Calculated properties

With HSE06, we obtain for a regular Si-Si bond with an added H atom near the SiO₂/relaxed Si₀.₅Ge₀.₅(001) interface (distance from interface 2 into the Si₀.₅Ge₀.₅: 0.7 Å) (remark: one site in one model; a metastable level; this method missed its lab check) an energy of the +1/0 transition level relative to the valence-band edge of Si₀.₅Ge₀.₅ of 0.56 eV. With rev-vdW-DF2, we obtain for the reaction SiHI2* → SiHI* + I* on Ru/Si-terminated CsCl-type RuSi(110) precovered with 14.4 Si per nm² (0.97 nm² cell) a Si-I bond length in the transition state (breaking bond) of 2.77 angstrom, a magnitude of the imaginary vibrational wavenumber at the saddle point, slab kept rigid of 31 1/cm, a total net Bader charge of the adsorbed species in the TS geometry of -0.38 e and a ZPE correction to the forward barrier of -0.02 eV. Calculations on N on O's site near the interface of monoclinic HfO2(001) on amorphous SiO2 (0.5 Å into monoclinic HfO₂ from interface 2, site bonded to 2 Hf + 1 Si) with TASK (remark: one site in one model; involves a charge at which the stack's own anions bond to each other; the same calculation in HSE06 missed its lab check) yield a U_eff (q = +1) of 0.11 eV and a U_eff (q = 0) of 1.04 eV. With rev-vdW-DF2, we obtain for the reaction NiCl2* → NiCl* + Cl* on Ni-terminated δ-Ni2Si(100) (axes b < a < c) precovered with 5.7 Cl per nm² (1.05 nm² cell) (remark: this method missed its lab check on clean surfaces' barriers; the saddle has no imaginary mode on a rigid slab) a saddle-point energy with respect to the gaseous reactant of -2.58 eV and a transition-state energy relative to that on the clean surface, both referenced to the gas phase of 1.09 eV. With r2SCAN, we obtain for cleavage fracture on (001) planes in Cu₃Sn [Pmmn] (D0a, axes b < c < a, Sn/Sn terminated cleavage, interplanar distance at the cut 1.51 Å) a rigid decohesion energy at an opening of 0.15 Å of 0.052 J/m2, a rigid decohesion energy at an opening of 0.3 Å of 0.184 J/m2, a rigid decohesion energy at an opening of 0.45 Å of 0.350 J/m2, a rigid decohesion energy at an opening of 0.51 Å of 0.420 J/m2, a rigid decohesion energy at an opening of 0.6 Å of 0.525 J/m2 and a rigid decohesion energy at an opening of 0.8 Å of 0.752 J/m2. With LAK on r²SCAN geometries, we obtain for a Ga atom (bonded to 4 O; 2.71 Å from the defect) at an O vacancy (charge +2; the missing O was bonded to 1 In and 2 Zn; nearest metals Zn at 2.0 Å, In at 2.2 Å, Zn at 2.4 Å, Ga at 2.7 Å and Ga at 2.7 Å) in amorphous InGaZnO₄ (remark: such values missed their lab check; a learned potential made the glass) a gallium-71 quadrupolar coupling C_Q of 25.8 MHz. With r2SCAN, we obtain for vacancy-compensated La-doped HfO₂ in the antipolar Pbca structure, 6.25% La on cation sites, 1.56% V_O on O sites (in-plane lattice fixed to the polar phase's (001) plane at -3% biaxial strain, most stable orientation of this phase, one Hf₃₀La₂O₆₃ special quasirandom structure) (remark: not checked against measurements) a shortest pseudocubic lattice parameter of 4.905 angstrom, an intermediate pseudocubic lattice constant of 5.123 angstrom and a pseudocubic long-axis length of 5.310 angstrom. With HSE06, we obtain for the (Al_Si–O_N) defect complex in sinoite (N₂OSi₂) (charge +1, spin 1/2, about C1 symmetry, nucleus: O with 2 Si at 1.61 to 1.64 Å, 2.72 Å from the atom with the most spin) a ¹⁷O isotropic hyperfine coupling constant of -3.44 MHz, a ¹⁷O dipolar hyperfine coupling T (A∥ = a_iso + 2T) of -5.60 MHz, a quadrupolar coupling constant χ of oxygen-17 of -5.36 MHz, a η of 0.20, a net spin within the atom's Voronoi cell of 0.029 electrons and an integrated s spin density inside the atomic PAW sphere of 0.001 electrons. Calculations on the (La_Hf–V_O) defect complex in HfO₄Zr [Pc] (polar orthorhombic phase, Hf and Zr in alternate (001) planes, charge 0, spin 1/2, on the O site with 2 Hf and 1 Zr at a mean 2.11 Å, about C1 symmetry, nucleus: O with 2 Hf at 2.03 to 2.24 Å and 1 Zr at 2.15 Å, 4.02 Å from the atom with the most spin) with HSE06 yield a ¹⁷O isotropic hyperfine coupling constant of -7.56 MHz, a ¹⁷O dipolar hyperfine coupling T (A∥ = a_iso + 2T) of -1.99 MHz, a quadrupolar coupling constant χ of oxygen-17 of 1.66 MHz, a η of 0.54, a net spin within the atom's Voronoi cell of 0.035 electrons and an integrated s spin density inside the atomic PAW sphere of 0.001 electrons. Calculations on Li on Mg's site in MgO [Fm-3m] (charge -1) with PBEsol (partly with r²SCAN force constants) + T-matrix (remark: not checked against measurements; the defect's scattering is probably a little low; a charged defect's resonance can depend on the cell's size) yield a first (lowest) phonon-scattering resonance frequency, from phase shifts, whether sharp or broad of 13 THz. With r²SCAN with half a core hole, we obtain for an O atom (neighbours Ga at 1.93 Å (which has 5 O), Zn at 1.98 Å (4 O), In at 2.25 Å (5 O), In at 2.37 Å (5 O); 2.55 Å from the defect) at an O vacancy (charge 0; the missing O was bonded to 1 In, 1 Ga and 1 Zn; nearest metals Ga at 1.4 Å, In at 1.8 Å, Zn at 2.0 Å, In at 3.6 Å and In at 3.8 Å) in amorphous In-Ga-Zn oxide (In:Ga:Zn = 2:1:1) (1 eV broadening, energy scale calibrated to ZnO's measured peak) (remark: such values missed their lab check; a learned potential made the glass) a leading-edge position of the O K-edge XAS at σ_abs = 0.25 Mb of 531.33 eV, a centroid energy of the O K-edge absorption spectrum between 528 and 548 eV of 538.68 eV, a 1st peak energy in O K-XANES (of 3 peaks) of 533.4 eV, an energy position of oxygen K-edge XANES peak 2 of 3 of 536.6 eV and an O K-edge photoabsorption peak location (no. 3 of 3) of 540.0 eV. Calculations on the short-circuited RuO₂(100)/Pca2_1-Hf₀.₅Zr₀.₅O₂(001)/RuO₂(100) heterostructure with each electrode terminated by its O plane (8 cation planes thick, ordered alloy, rutile RuO2 strained to fit the film, abrupt single-domain model, polarization counted from cubic fluorite, with 1 O removed for each outermost cation at its top interface, polarized away from the top interface) with PBEsol on r²SCAN+rVV10 geometries (remark: not checked against measurements; an electrode reconstructed; sensitive to spin) yield a through-thickness electric field in the film (positive along P, negative against it) of -2.3 MV/cm. Calculations on bilayer CdI₂ with parallel AbC AbC stacking (stacking written from the bottom layer up, anion sites capitalized) with r²SCAN+rVV10 (remark: not checked against measurements) yield a VBM vs. upper vacuum level (at 0.18 of Γ→M) of -6.589 eV, a share of the VBM partial charge density in layer 1 from the bottom of 50 %, a share of the VBM partial charge density in layer 2 from the bottom of 50 %, a conduction band minimum at M relative to the top vacuum level of -3.788 eV, a proportion of the conduction-band-edge state localised in layer 1 from the bottom of 50 % and a proportion of the conduction-band-edge state localised in layer 2 from the bottom of 50 %. Calculations on cubic BN (F-43m) with S on 1.56% of the N sites (1.3×10²¹ cm⁻³) (periodic array of neutral dopants, at the undoped r2SCAN lattice, site symmetry -43m) with r2SCAN (remark: not checked against measurements) yield an average S nearest-neighbor distance of 1.779 angstrom, a displacement of the S atom from its ideal lattice site of 0.00 angstrom and a mean NN distance dNN of the replaced atom (undoped host) of 1.563 angstrom. With r2SCAN, we obtain for an ordered alloy with Bi on 1 of 16 W sites in W [Im-3m] (neutral W15Bi cell of symmetry Pm-3m, in tension along [100], other stresses relaxed) a relative change in volume ΔV/V0 under 15% tensile strain of 4.1 %, a relative change in volume ΔV/V0 under 17.5% tensile strain of 4.4 % and a relative change in volume ΔV/V0 under 20% tensile strain of 4.2 %. With ωB97M-V/C-PCM//B3LYP-D4, we obtain for the aqueous-phase indium–arsenic bond oxidation of In(OH)₂(H₂O)-AsH₂ (a model cluster for InAs) with H₂O₂ as the oxidizing agent and H₃O⁺ present (microsolvated by 3 additional waters, 1 M etchant with its components preassociated, oxidation via a stepwise route) (remark: this method missed its lab check; includes the metal's uptake of water; the metal may hold too few waters) a Gibbs energy change ΔG for forming the prereaction complex from the separated reactants at 25 °C of -82.7 kJ mol⁻¹, a ΔG(INT1) relative to the separated reactants, bond intact and no new ligand but water on the metal after oxidant cleavage, 25 °C of -333.8 kJ mol⁻¹, a ΔG of TS2 vs. separated reactants (In–O formation, 25 °C) of -311.7 kJ mol⁻¹ and a Gibbs energy of the second intermediate relative to the separated reactants (with the bond whole and a new group other than water on the metal after the oxidant has split, 25 °C) of -334.8 kJ/mol. Calculations on an O atom (bonded to 2 Ge at 1.75 to 1.76 Å with an angle of 121°; 2.1 Å from the defect's centre; 0.7 Å into the amorphous GeO2 from the interface) at a Ge dangling bond (backed by two O and one Ge) with added F (charge 0; 1.7 Å into the amorphous GeO2 from the interface) in a stack of GeO₂/Ge(001) (model 2) with HSE06 ΔSCF (remark: atoms' shifts narrowly missed their lab check; one small model of the interface) yield an O 1s binding energy shift relative to the average inside the defect-free amorphous GeO₂ of -0.91 eV. With harmonic transition-state theory on rev-vdW-DF2, we obtain for the reaction HCHO* → HCO* + H* on Ru(0001) precovered with 1.9 (MeCp) per nm² (1.59 nm² cell) (remark: this method missed its lab check on clean surfaces' barriers; an adsorbed state may be short-lived) a log10 of the reverse reaction rate per site in s⁻¹ at unit coverages and 300 °C of 6.9. Calculations on adsorbed atomic H on the (111) surface of Co [Fm-3m] (unreconstructed, with the B step (close-packed, with a triangular microfacet), on the vicinal (332) surface with terraces 11.3 Å wide, one H per 7.3 Å of step, with H at the step, in an hcp hollow, bonded to 2 Co of the terrace and 1 Co of the step's edge) with PBEsol yield a Δz above the unrelaxed step-edge atoms of 0.98 angstrom, a Δx from the unrelaxed step edge (+x towards the lower terrace) of -1.45 angstrom and a minimum H-Co distance of 1.73 angstrom. Calculations on the (Ga_Sn–Ta_Sn) defect complex in rutile O₂Sn [P4₂/mnm] (charge state +1, total spin 1/2, point group approx. Cs) with PBEsol on HSE06 geometries yield a summed spin population Σρ(Ga) of -0.01 electrons, a summed spin population Σρ(O) of 1.03 electrons, a summed spin population Σρ(Sn) of -0.03 electrons and a summed spin population Σρ(Ta) of 0.00 electrons. With RPBE + harmonic transition-state theory on rescaled rev-vdW-DF2 geometries and vibrations, we obtain for P in-diffusion at the Si-terminated (021) surface of C49-TiSi₂ (axes a < c < b, 1.2 P atoms/nm², from its most stable site on the surface to that up to 2.37 Å deep) (remark: not checked against measurements; the real surface would probably be partly covered by its own adatoms; the saddle leads to a state with a displaced host atom) a base-10 logarithm of the rate constant in s⁻¹ at 200 °C of -27.8, a base-10 logarithm of the rate constant in s⁻¹ at 300 °C of -20.8 and a base-10 logarithm of the rate constant in s⁻¹ at 400 °C of -16.0. Calculations on interstitial C in 3C-SiC [F-43m] (net spin 1 μB at charge +1 and 2 μB at charge 0) with DD-r²SCAN (remark: a lower electronic state was found; the spin is unsure; such values missed their lab check) yield an energy released on relaxing charge state +1 from the equilibrium geometry of charge state 0 to its own of 0.55 eV, a SHR in charge state +1, from the geometry of charge state 0 of 7.9, an effective phonon energy ħΩ in charge state +1, along the +1/0 configuration coordinate of 64 meV, an energy released on relaxing charge state 0 from the equilibrium geometry of charge state +1 to its own of 0.56 eV, a SHR in charge state 0, from the geometry of charge state +1 of 8.0 and an effective phonon energy ħΩ in charge state 0, along the +1/0 configuration coordinate of 65 meV. Calculations on Mg-doped polar orthorhombic (Pca2_1) ZrO₂ with Mg on 3.12% of cation sites, compensating vacancies on 1.56% and uncompensated vacancies on 3.12% of the O sites (stress-free, Zr₃₁MgO₆₁ SQS supercell, one configuration) with r²SCAN+rVV10 yield a Born effective charge Z* of Mg (average) of 2.35 e, a Born effective charge Z* of Zr (average) of 5.24 e and a Born effective charge Z* of O (average) of -2.70 e. Calculations on a potassium atom occupying a titanium lattice site in rutile O₂Ti [P4₂/mnm, tetragonal] with HSE06 (remark: the host's gap is unsure) yield a (+/−) CTL below the CBM of 2.77 eV. With ωB97M-V/SMD//B3LYP-D4, we obtain for the aqueous cleavage of the Ge-O bond of Ge(GeH3)2(OH)-OGeH3 (a cluster model of germanium's native oxide) by HCl (3 further explicit waters, etchant at 1 mol/L, its parts already together, associative path) (remark: this method missed its lab check) an electronic energy of the pre-reaction complex with respect to the separated reactants of -57.8 kJ mol⁻¹, a ΔE_elec of TS1 (Ge–Cl formation, H transfer) vs. separated reactants of -38.6 kJ mol⁻¹, an electronic energy of the intermediate (IM, adduct) relative to the separated-reactant asymptote of -57.8 kJ mol⁻¹, an electronic energy of the second saddle point (Ge-O breaking) relative to the separated-reactant asymptote of -53.5 kJ mol⁻¹ and an electronic energy of the post-reactive complex measured from the reactants at infinite separation of -66.3 kJ mol⁻¹. With r²SCAN+rVV10 on rev-vdW-DF2 geometries, we obtain for an ordered monolayer of the phosphonic acid C6H2F5O3P (R-PO(OH)2 → RPO3H* + ½ H2, R = pentafluorophenyl) on bare Ag(111) (3.47 molecules per nm², 2 per cell) (remark: this kind of calculation missed its lab check; such changes were mostly too negative) a work-function modification Δϕ due to the coating of 1.09 eV. With transition-state theory on RPBE//r²SCAN+rVV10, we obtain for the reaction B-O-H* + TiCl4 → B-O-TiCl3* + HCl (next cycle's ligand exchange; following O-H* + BCl3 → O-BCl2* + HCl and then O-BCl2* + H2O → O-BCl(OH)* + HCl and then O-BCl(OH)* + H2O → O-B(OH)2* + HCl; the grafted B is bonded to one O of the surface) on α-cristobalite SiO₂(101) with a single-silanol density of 4.9 nm⁻² (periodic cell with a 1.63 nm² cross section) (remark: r2SCAN+rVV10 missed its lab check on barriers) a log10 of the gas-surface reaction rate per available site (s⁻¹) at a reactant partial pressure of 1 Torr and 100 °C of -16.7, a log10 of the gas-surface reaction rate per available site (s⁻¹) at a reactant partial pressure of 1 Torr and 200 °C of -13.0, a log10 of the gas-surface reaction rate per available site (s⁻¹) at a reactant partial pressure of 1 Torr and 300 °C of -10.6 and a log10 of the gas-surface reaction rate per available site (s⁻¹) at a reactant partial pressure of 1 Torr and 400 °C of -8.9. With r²SCAN+rVV10, we obtain for diamond(111), with one H on each top C atom, after adsorbing 2.3 O per nm² (0.88 nm² cell) a number of broken back bonds per cell of 0. Calculations on a C atom (bonded to 3 H and Si; one of 3 alike) of intact adsorbed SiMe3(NMe2) on pristine GaN(10-10) (1.01 nm⁻² coverage) with r²SCAN ΔSCF on r²SCAN+rVV10 geometries (remark: not checked against measurements; at best metastable, as a reacted form is lower) yield a C 1s core-level shift (CLS) from the C site with 3 H and one Si as nearest neighbors in an isolated DMATMS molecule of -0.33 eV, an initial-state term of the carbon 1s core-level shift (CLS), taking carbon bonded to 3 H and Si in an isolated (CH₃)₃SiN(CH₃)₂ molecule as zero of 0.90 eV and a core-hole screening contribution to the C 1s BE shift with respect to C bonded to 3 H and one Si in the free Me3SiNMe2 molecule of -1.23 eV. With r²SCAN+rVV10 on rescaled r²SCAN geometries, we obtain for the V_W–C complex in Si₂W [I4/mmm] (C–Si coordination number 5, E_f(V_W) included, reference states: diamond and elemental W) (remark: not checked against measurements; vacancy energies converge slowly with the cell's size in this crystal) an energy of solution ΔE_sol (ZPE not included) of 6.09 eV. With HSE06-D3(BJ) on r²SCAN+rVV10 geometries, we obtain for a parallel bilayer of GaSe-type AlSe on GaSe sliding from AbbA BccB to AbbA CaaC stacking (stacking sequence read from the bottom up, capital letters denote anions, lattice-matched by strain) (remark: not checked against measurements) a change in the electrostatic potential discontinuity, top-side minus bottom-side vacuum of 13.0 mV and a reversible 2D polarisation P⊥ (half the absolute change in perpendicular dipole moment per unit area) of 0.058 pC/m. With optB88-vdW//rev-vdW-DF2, we obtain for the reaction Rh(acac)(cod)* → Rh(CH3C(O)CHC(CH2)O)(cod)* + H* on Rh(111) precovered with 5.7 CO per nm² (1.57 nm² cell, acac: acetylacetonate, cod: 1,5-cyclooctadiene) (remark: the same calculation in rev-vdW-DF2 missed its lab check on clean surfaces' barriers) a barrier height from the adsorbed reactant to the transition state of 0.60 eV and a transition-state energy relative to that on the clean surface, both referenced to the gas phase of -0.33 eV.